{"formula": "BeZn11Cd11SrO24", "sg": "P1", "xc": "B3LYP", "density [g/cm³]": 5.92}